wurtzite ZnO(101̄0) bearing 11.9 F per nm² after fluorination, C atom (in C2H6Al; bonded to 3 H and Al, and to Zn of the surface) of reacted AlMe2Cl (split into C2H6Al (on F, O and Zn) and Cl (on Zn)), adsorbed at a surface density of 0.75 × 10¹⁴ per cm² / r2SCAN+rVV10 (remark: the surface is metastable, as it has a lower form; other products may be lower) / shortest bond length C-H 1.09 Å / longest bond length C-H 1.10 Å / bond length C-Al 2.09 Å / bond length C-Zn (to the surface) 2.15 Å / height above the adsorbate-free surface's top heavy atom 0.2 Å
θ-TaN(0001), with a full layer of NH in the places of the next N, C atom (in C6H18HfN3; bonded to 3 H and N; one of 6 alike) of the adsorbed product of the step N-H* + Hf(NMe2)4 → N-Hf(NMe2)3* + HNMe2, adsorbed at a surface density of 1.12 × 10¹⁴ per cm² / r2SCAN+rVV10 (remark: an idealized termination; the program warned about the relaxation's electronic state; the product may have lower forms) / shortest bond length C-H 1.09 Å / longest bond length C-H 1.11 Å / bond length C-N 1.45 Å / height above the adsorbate-free surface's top heavy atom 3.5 Å
OH-terminated m-HfO₂(1̄11) (terminal OH: 2.3 nm⁻², bridging OH: 2.3 nm⁻²), C atom (bonded to 3 H and Hf, and to Hf of the surface) of intact adsorbed HfCp2Me2, adsorbed at a surface density of 0.76 × 10¹⁴ per cm² / r2SCAN+rVV10 / shortest bond length C-H 1.09 Å / longest bond length C-H 1.10 Å / bond length C-Hf 2.26 Å / bond length C-Hf (to the surface) 2.78 Å / height above the adsorbate-free surface's top heavy atom 1.1 Å
low-cristobalite SiO₂ (101) facet terminated by single silanols at 4.9/nm², C atom (in a molecule with no bond to the surface; bonded to 2 H, N and C; one of 2 alike) of intact adsorbed tetramethylethylenediamine, adsorbed at a surface density of 0.61 × 10¹⁴ per cm² / r2SCAN+rVV10 / shortest bond length C-H 1.09 Å / longest bond length C-H 1.10 Å / bond length C-N 1.47 Å / bond length C-C 1.53 Å / height above the adsorbate-free surface's top heavy atom 2.4 Å